First-principles data

[HSE06+D3(BJ)] O vacancy with 2 N in place of 2 O beside it near the interface of amorphous HfO2 on monolayer WS2, d_int = 1.1 Å (in a-HfO2, from interface #1) (remark: one site in one model; involves a charge at which two N have bonded as N2 or its anion): M_tot (spin) for charge state +3 = 1 Bohr magnetons, maximum Hirshfeld spin moment on a single atom (N), charge state +3 = 0.44 Bohr magnetons
[HSE06] interstitial H near the Si3N4/GaN interfaces on both polar faces, depth 2.7 Å in amorphous Si3N4 from interface 1 (Ga-polar (0001) GaN/a-Si3N4), q = +2: bonded to 1 N, q = -1: bonded to 1 Si (remark: one site in one model; the defect moves or rebonds away from this site): M_tot (spin) for charge state +2 = 1 Bohr magnetons, nearest-neighbor distance of the H atom, to N, charge state +2 = 1.018 Å, net atomic charge on the H atom from IAO population analysis, charge state +2 = 0.29 e, maximum Hirshfeld spin moment on a single atom (N), charge state +2 = 0.51 Bohr magnetons
[HSE06] gallium vacancy near the interface of HfO2 with the (0001) surface of GaN, in GaN, 6.1 Å from interface 1 (GaN (0001), Ga face, against HfO2), 4 N neighbours (remark: one site in one model): M_tot (spin) for charge state -2 = 1 Bohr magnetons, minimum nitrogen–nitrogen separation across the vacancy in the -2 charge state = 3.41 Å, maximum Hirshfeld spin moment on a single atom (N), charge state -2 = 0.74 Bohr magnetons
[HSE06] interstitial O near the SiO2/Si0.75Ge0.25(001) interface, with the Si0.75Ge0.25 strained to Si, 1.7 Å into the Si0.75Ge0.25 from interface 1, 3 Si neighbours at charge +2, 2 Si at charge 0 (remark: one site in one model; its rebonding leaves an atom further out short of a bond): M_tot (spin) for charge state +1 = 1 Bohr magnetons, nearest-neighbor distance of the O atom, to Si, charge state +1 = 1.755 Å, net atomic charge on the O atom from IAO population analysis, charge state +1 = -0.82 e, maximum Hirshfeld spin moment on a single atom (Ge), charge state +1 = 0.40 Bohr magnetons
[HSE06] Al on Si's site near the interface of SiO2 on the polar faces of Al0.25Ga0.75N, 5.9 Å into the amorphous SiO2 from interface 1, the metal face, (0001), of Al0.25Ga0.75N against SiO2, at a site bonded to 4 O (remark: one site in one model): M_tot (spin) for charge state -1 = 0.00 Bohr magnetons, nearest-neighbor distance of the Al atom, to O, charge state -1 = 1.717 Å, net atomic charge on the Al atom from IAO population analysis, charge state -1 = 1.41 e
[HSE06] single Si vacancy in the near-interface region of SiO2 on (111)-oriented Si, 1.5 Å into Si from interface 2, 4-fold Si-coordinated site (remark: one site in one model; the carrier is trapped on other atoms nearby): M_tot (spin) for charge state -1 = 1 Bohr magnetons, minimum silicon–silicon separation across the vacancy in the -1 charge state = 2.33 Å, maximum Hirshfeld spin moment on a single atom (Si), charge state -1 = 0.25 Bohr magnetons
[HSE06] vacant O site near the interface of the Hf0.5Zr0.5O2/SiO2 stack on the (001) face of Si, 0.6 Å into the amorphous SiO2 from interface 2, the first interface of SiO2 with Hf0.5Zr0.5O2, at a site bonded to 2 Si (remark: one site in one model; the carrier is trapped on other atoms nearby): M_tot (spin) for charge state +1 = 1 Bohr magnetons, minimum silicon–silicon separation across the vacancy in the +1 charge state = 4.28 Å, maximum Hirshfeld spin moment on a single atom (Zr), charge state +1 = 0.42 Bohr magnetons
[HSE06] a-HfO2/a-In2O3 interface with a nearby oxygen vacancy, layer: amorphous HfO2, distance from interface 1: 1.0 Å, bonded atoms: 3 Hf + 1 In (remark: one site in one model): M_tot (spin) for charge state +2 = 0.00 Bohr magnetons, minimum hafnium–hafnium separation across the vacancy in the +2 charge state = 3.49 Å
[HSE06-D3(BJ) on r²SCAN+rVV10 geometries] single Br atom on a freestanding 1H-MoS2 monolayer with one S vacancy in the top surface, at the saddle point for passage through the sheet (remark: bonds of the sheet break open): total magnetic moment = 1 Bohr magnetons, magnitude of the strongest oppositely oriented atomic moment, PAW-sphere integration = 0.61 Bohr magnetons, max. local moment magnitude (PAW sphere) = 0.83 Bohr magnetons, computed E_gap(Γ) for a sheet supercell of 80 atoms = 0.76 eV
[HSE06] vacant As site near the boundary between Al2O3 and In0.5Ga0.5As(110), interface 1 (Al2O3 on the upper (110) face of In0.5Ga0.5As), 3.1 Å into In0.5Ga0.5As, bonded to 2 Ga + 2 In (remark: one site in one model): M_tot (spin) for charge state -2 = 1 Bohr magnetons, minimum Ga-In distance across the vacancy (q = -2) = 2.82 Å, maximum Hirshfeld spin moment on a single atom (Ga), charge state -2 = 0.21 Bohr magnetons
[HSE06] V_Ge close to the interface between pseudomorphic Ge and Si(001), 0.7 Å into the Ge from interface 1, at a site bonded to 2 Ge + 2 Si (remark: one site in one model): M_tot (spin) for charge state 0 = 0.00 Bohr magnetons, minimum germanium–germanium separation across the vacancy in the 0 charge state = 2.82 Å
[r²SCAN] a-SiOₓ, x = 1.5, with a single Co interstitial, charge state q = -1, lowest-energy site per supercell, averaged over supercells (remark: the glass is a bond-switching model): net spin moment = 0.0 Bohr magnetons